Computed values

According to r2SCAN+rVV10//rev-vdW-DF2, RuH* dissociation to Ru* + H* at the Al/Ru-terminated RuAl(110) surface (remark: this method puts whole depositions too far uphill; the slab's lower magnetic state isn't used) has a reaction energy (each species adsorbed separately) of -0.40 eV.
According to DD-r2SCAN, the complex formed by hafnium substituting for aluminum and calcium substituting for aluminum (Hf_Al–Ca_Al) in wurtzite AlN (most stable geometry for each charge state) (remark: its two charges lie on unlike sites or axes; not checked against measurements) has a transition level above valence band (+1/0) of 1.16 eV, a pressure coefficient of the transition level's height above the valence band (+1/0) of 2 meV/GPa and a pressure coefficient of the transition level's depth below the conduction band (+1/0) of 42 meV/GPa.
According to r2SCAN+rVV10, a free-standing (001) film of 6 cation layers cut from polar orthorhombic (Pca21) ZrO2 (polar axis c, 1×2 cell, with 2 × (OH⁻ added on the positive face and H⁺ added on the negative face), doped with 2 In for Zr and 1 O vacancy per 53 Å² cell, dopants in the outermost cation layer at the polarization's negative face) (remark: not checked against measurements) has a solution energy (taking up bixbyite In2O3 and giving off monoclinic ZrO2) of -0.134 eV per In.
At the RPBE//r2SCAN+rVV10 level, the reaction Zr(tfac)* + 3 F* → Zr vacancy + ZrF3(tfac)(g) (tfac = trifluoroacetylacetonate) at a top Zr atom (originally bonded to 6 F; already out on the surface, 6.4 Å from its lattice site) on F-terminated m-ZrO2(-111) (18.0 F nm⁻²) (1.33 nm² cell of a rebuilt version of the surface) (remark: not checked against measurements; the surface has many rebuilt forms, and lower ones may exist; the surface is metastable, as it has a lower form) shows a desorption energy of the etch product of 0.52 eV.
According to r²SCAN, the complex formed by the fluorine self-interstitial and oxygen substituting for fluorine (F_i–O_F) in α-CaF2 (charge 0, C3v symmetry, atom: the defect's O, with 1 F and 4 Ca as neighbours) (remark: the ground state's spin is unsure; the defect has a further local mode, which wasn't calculated) has an on-site force constant (stiffest axis, with all other atoms held) of 26.5 eV/Å², an on-site force constant (middle axis, with all other atoms held) of 5.00 eV/Å² and an on-site force constant (softest axis, with all other atoms held) of 4.97 eV/Å².
According to r2SCAN+rVV10, CO on clean amorphous Al2O3 (molecularly adsorbed at 0.90 per nm²) (remark: one small patch, and a learned potential made the glass) has a deformation energy of the surface of 0.12 eV, a deformation energy of the adsorbate of 0.00 eV, an interaction energy of the deformed adsorbate and surface of -0.78 eV, a nonlocal dispersion term of the adsorption energy of -0.08 eV, a zero-point energy change on adsorption of 0.06 eV and a highest harmonic wavenumber of the adsorbate of 2227 cm-1.
At the rev-vdW-DF2//r2SCAN+rVV10 level, the reaction O-SiH2(SiH3)* + O3 → O-SiH(SiH3)(OOOH)* (oxidant's insertion; following O-H* + Si3H8 → O-SiH2(SiH3)* + SiH4; the grafted Si is bonded to one O of the surface) on α-cristobalite SiO2(101) with 4.9 single Si-OH groups per nm² (cell cross-section 1.63 nm² parallel to the surface) (remark: not checked against measurements) shows an adsorption energy before reaction (negative if bound) of -0.32 eV, a reaction energy (from the separated reactants to the product) of -3.37 eV and a reaction energy (from the separated reactants to the product, at the best site found) of -3.61 eV.
According to r2SCAN+rVV10//rev-vdW-DF2, SiH2Cl2* → SiH2Cl* + Cl* on the Si-terminated TaSi2(10-12) surface with 7.9 CH3/nm² preadsorbed (1.53 nm² of surface per periodic cell) (remark: the same calculation in rev-vdW-DF2 missed its lab check on clean surfaces' barriers; the layer has a lower arrangement that the search missed; the surface itself rearranges; the layer rearranges into a higher form than its reference, and a lower one may exist; the barrier may be far too high, as the top wasn't joined to the reactant; no saddle, as the path falls straight to the products; further bonds break past the saddle) has an energy of the proposed path's top relative to the gas-phase reactant of 1.77 eV.
According to r2SCAN+rVV10//rev-vdW-DF2, the reaction AlH(CH3)2* → Al(CH3)2* + H* on Al-terminated γ-TiAl(110) precovered with 17.5 F per nm² (1.37 nm² cell) (remark: the same calculation in rev-vdW-DF2 missed its lab check on clean surfaces' barriers; the layer has a lower arrangement that the search missed; the barrier may be too high, as the path starts above the reactants' lowest state; the surface itself rearranges; the layer rearranges into a higher form than its reference, and a lower one may exist; the search may have missed a lower arrangement of the layer; may include a further rebuilding of the surface; the slab's lower magnetic state isn't used; it binds differently on the clean surface) has an energy of the transition state less that on the clean surface, both relative to the gas of 1.64 eV.
According to CCSD(T)//ωB97X-D3(BJ), the gas-phase ion-pair formation e⁻ + SiMe2(NHtBu) → SiMe2⁻ + NHtBu⁺ (rearranged) + e⁻ (remark: not checked against measurements) has a thermochemical threshold energy at 0 K of 7.76 eV.
At the B3LYP-D4/C-PCM level, the fourth transition state in the aqueous cleavage of the Si-O bond of SiF3-OSi(OH)3 (a cluster model of SiO2) by water (helped by acetic acid) (3 further explicit waters, etchant at 1 mol/L, associative path; at this point: Si-O breaks) shows a Si-O distance (bond to the leaving group) of 2.888 Å and a magnitude of the imaginary frequency of 46 cm-1.
At the HSE06 level, near-interfacial arsenic vacancy in the Al2O3/In0.5Ga0.5As(110) system (3.1 Å deep in In0.5Ga0.5As, measured from interface 1 (upper (110) face of In0.5Ga0.5As against Al2O3), 2 Ga + 2 In neighbours) (remark: one site in one model) shows a net spin moment (charge state +1) of 0.00 μB and a shortest distance across the vacancy, In-In (charge state +1) of 3.10 Å.
At the r2SCAN+rVV10 level, the reaction Ti* + 4 F* + 3 HCOOH(g) → Ti vacancy + TiF(HCOO)3(g) + 3 HF(g) at a top Ti atom (originally bonded to 4 O and 2 F) on fluorinated anatase TiO2 (101) slab with 10.3 F atoms per square nanometre (simulation cell with a 1.16 nm² cross-section parallel to the surface) (remark: this method missed its lab check on which materials etch) shows an overall reaction energy per atom removed of 4.61 eV.
According to DD-RSH-CAM, Au on Ge's site in cristobalite-like GeSe2 in I-42d has a distance from the Au atom to its nearest neighbour, Se (charge -1) of 2.49 Å, a displacement of the Au atom from the lattice site (charge -1) of 0.03 Å, a distance from the Au atom to its nearest neighbour, Se (charge -2) of 2.53 Å, a displacement of the Au atom from the lattice site (charge -2) of 0.08 Å, a distance from the Au atom to its nearest neighbour, Se (charge -3) of 2.47 Å and a displacement of the Au atom from the lattice site (charge -3) of 0.70 Å.
According to r2SCAN+rVV10, an antiparallel bilayer of MgBr2 on GaSe with its upper layer shifted 7/12 of the cell's long diagonal from AbbA AcB stacking (stacking letters from the bottom up, uppercase anions and lowercase cations, common strained lattice, AbbA BaC at a shift of 1/3) (remark: not checked against measurements) has an energy relative to AbbA BaC stacking of 6.93 meV per unit cell, an interlayer spacing between the facing atomic planes of 3.385 Å and an electrostatic potential step (vacuum above minus below) of 102.7 mV.
According to r²SCAN, the (111) face of LiF in Fm-3m, no. 225 (16.1 Å thick slab, stepped cut, 5.64 × 5.64 Å surface cell, γ = 60°, topmost F atom on one of the two faces) (remark: a lower structure may be missing; may depend on the slab's thickness) has a Bader charge of -0.91 e and a shortest F-Li distance of 1.819 Å.